Calculated properties

We ran GGA-PBEsol on PdPtAs4 (space group P21/c) and found that its volume is 17.9 Å³ per atom.
We ran MACE-MPA-0 (machine-learned potential) on ordered Li₂BeSn₀.₂₅Ge₀.₇₅ (space group P4̄3m, no. 215) and found that its volume is 12.6 Å³ per atom.
We ran r²SCAN on Ba4Sc2TaSnO12 (space group I4/mmm) and found that its volume is 14.2 Å³ per atom.
We ran rev-vdW-DF2 on ScAlCl₆ (space group R3, no. 146) and found that its volume is 24.0 Å³ per atom.
We ran HSEsol on Ni₇PtSi₄ (space group I4̄2m, no. 121) and found that its volume is 12.2 Å³ per atom.
When Ni₂Co₄PdPt (space group Pm, no. 6) is calculated with PET-OMat-S (machine-learned potential), the volume is 12.2 Å³ per atom.
We ran GGA-PBEsol on V₃Mo₈ (space group C2/m, no. 12) and found that its volume is 14.6 Å³ per atom.
We ran r2SCAN+D3(BJ) on ScPS₄ (space group P1̄, no. 2) and found that its volume is 21.8 Å³ per atom.
We ran GGA-PBEsol on YZr₂Ga (space group Cmcm, no. 63) and found that its volume is 22.7 Å³ per atom.
We ran PET-OMat-S (machine-learned potential) on ordered Zr₀.₂₅Ti₀.₇₅V₂N (space group I4mm, no. 107) and found that its volume is 12.2 Å³ per atom.
When V2Pt3Zn (space group P4/mmm) is calculated with PET-OMat-S (machine-learned potential), the volume is 14.4 Å³ per atom.
We ran SOGGA on RbKCdSn (space group Amm2, no. 38) and found that its volume is 38.0 Å³ per atom.
We ran GGA-PBEsol on Ni₄InAuZn₂ (space group Cmmm, no. 65) and found that its volume is 12.9 Å³ per atom.
We ran PET-MAD-S 1.6 (machine-learned potential) on MgPb₃S₄ (space group R3̄m, no. 166) and found that its volume is 24.4 Å³ per atom.
We ran MACE-MPA-0 (machine-learned potential) on PdIn₂ (space group I4/mcm, no. 140) and found that its volume is 21.1 Å³ per atom.
We ran GGA-PBEsol on Ag₁₂AlGa₅ (space group P6̄2m, no. 189) and found that its volume is 16.2 Å³ per atom.
We ran r2SCAN+D3(BJ) on Sn₃S₅Se (space group Cm, no. 8) and found that its volume is 23.6 Å³ per atom.
We ran GGA-PBEsol on L12 Fe3Ni (space group Pm-3m) and found that its volume is 10.7 Å³ per atom.
When TiSi₃O₈ (space group Immm, no. 71) is calculated with rigid-ion Morse (force field), the volume is 8.9 Å³ per atom.
We ran GGA-PBEsol on TiRuCoAl (space group F4̄3m, no. 216) and found that its volume is 12.8 Å³ per atom.
We ran LDA on Y3Zn2Ag (space group P-3m1) and found that its volume is 21.1 Å³ per atom.
We ran SevenNet-l3i5 (machine-learned potential) on PdTl₂Br₂Cl₄ (space group I4/mmm, no. 139) and found that its volume is 28.9 Å³ per atom.
When Ca₂ZnO₃ (space group Cmc2₁, no. 36) is calculated with GGA-PBEsol, the volume is 14.5 Å³ per atom.
When La3BiTe2 (space group C2/m) is calculated with r²SCAN, the volume is 35.2 Å³ per atom.
When Y₃Cu₃AlIn₂ (space group Amm2, no. 38) is calculated with GGA-PBEsol, the volume is 19.7 Å³ per atom.
When Hf₂Co₂In (space group P4/mbm, no. 127) is calculated with GGA-PBEsol, the volume is 16.1 Å³ per atom.
When TaMoIr₄Co₂ (space group Pm, no. 6) is calculated with GGA-PBEsol, the volume is 13.5 Å³ per atom.
We ran MACE-MPA-0 (machine-learned potential) on CdHgGeSe₄ (space group I4̄, no. 82) and found that its volume is 28.4 Å³ per atom.
We ran r²SCAN on Cs₄Cu₃NiAs₄ (space group P1, no. 1) and found that its volume is 31.2 Å³ per atom.
We ran PET-OMat-S (machine-learned potential) on Ru₂Co₃Ni (space group P3m1, no. 156) and found that its volume is 12.1 Å³ per atom.
We ran MACE-MPA-0 (machine-learned potential) on ZrCoNi₅Si₆ (space group Cmm2, no. 35) and found that its volume is 12.2 Å³ per atom.
We ran GGA-PBEsol on Sr₂Ba₃CdPb₂Te₈ (space group C2/m, no. 12) and found that its volume is 36.7 Å³ per atom.